Computed values

Crystal  Space group  System  Method  Ionization potential [eV]
germanium monosulfide  -  two-dimensional crystal  GGA-PBE  5.0
BP  P63/mmc  sheet, 3 layers  DFT-LDA  5.3